Q: What does DFT-r2SCAN give for X2-Lu2SiO5 (space group C2/c)?
A: The formation energy is -3.62 eV/atom.

Task: estimate the r2SCAN+U result for Li2FeScO4 (space group I-4m2, tetragonal).
Answer: formation energy -2.62 eV/atom

Q: What does DFT-HSE06 give for NaGeSbO5 (space group C2/c, monoclinic)?
A: The formation energy is -1.68 eV/atom.

Task: estimate the r2SCAN+U+rVV10 result for Cu3VO6 (space group Cmc2_1, orthorhombic).
Answer: formation energy -1.20 eV/atom

Task: estimate the r2SCAN+rVV10 result for Mg2Ni3Si (space group R-3m, rhombohedral).
Answer: formation energy -0.43 eV/atom

Task: estimate the DFT-r2SCAN result for Li4Pd3Ga (space group R-3m, rhombohedral).
Answer: formation energy -0.50 eV/atom

Task: estimate the DFT-r2SCAN result for double perovskite Ba2MnMoO6 (space group Fm-3m, cubic).
Answer: formation energy -2.68 eV/atom

Q: What does DFT-r2SCAN give for K3SbS4 (space group I-43m, cubic)?
A: The formation energy is -1.07 eV/atom.

Task: estimate the r2SCAN+rVV10 result for Hg4Te2SeS (space group I-4, tetragonal).
Answer: formation energy -0.18 eV/atom

Q: What does r2SCAN+rVV10 give for vacancy-ordered double perovskite Rb2HfCl6?
A: The formation energy is -2.36 eV/atom.

Task: estimate the r2SCAN+rVV10 result for B2 FeCo.
Answer: formation energy -0.22 eV/atom

Task: estimate the DFT-r2SCAN result for Ni2Zn3Ge (space group Fd-3m, cubic).
Answer: formation energy -0.21 eV/atom